Computed values

- Si-site Ag at the (110) twin boundary in NiSi (MnP structure type), one solute atom per 0.68 nm²: DFT (PBEsol) (remark: not checked against measurements) minimum segregation energy over all sites, relative to a substitutional site in bulk NiSi (negative if bound) -0.52 eV